V2S3Se, sheet, on the lattice of Mo2S3Se by LDA => DOS near EF (about ±0.2 eV) 0.952 states/eV per atom, spin polarization near the Fermi level -3.64 %, largest local spin magnetic moment μ_spin 0.141 μB
MgNbMo2 (P2/m) by r²SCAN => DOS near EF (about ±0.2 eV) 0.677 states/eV per atom, average electron speed at the Fermi level 4.182 10⁵ m/s
tetragonal Pt2CuAl (P4/mmm, No. 123), +3% uniaxial deformation along [110], cell otherwise fixed by GGA-PBE => DOS near EF (about ±0.2 eV) 0.196 states/eV per atom, average electron speed at the Fermi level 5.661 10⁵ m/s, strain energy per atom 11.41 meV per atom, stress along the uniaxial loading direction (positive for tension) 8.517 GPa
rhombohedral ZrMoC2 (R-3m, No. 166), at 9 GPa by PBEsol+SOC => DOS near EF (about ±0.2 eV) 0.320 states/eV per atom, average electron speed at the Fermi level 5.010 10⁵ m/s
tetragonal NiIn4 (I4/mmm, No. 139) by GGA-PBE => DOS near EF (about ±0.2 eV) 0.481 states/eV per atom
orthorhombic Ce4AuZnCu2 (Pmmm, No. 47) by GGA-PBE => DOS near EF (about ±0.2 eV) 2.296 states/eV per atom
orthorhombic Ta2IrAl (Pmmm, No. 47) by GGA-PBEsol => DOS near EF (about ±0.2 eV) 0.627 states/eV per atom, average electron speed at the Fermi level 4.153 10⁵ m/s
NbN (Fm-3m) by GGA-PBE => DOS near EF (about ±0.2 eV) 0.439 states/eV per atom, average electron speed at the Fermi level 8.734 10⁵ m/s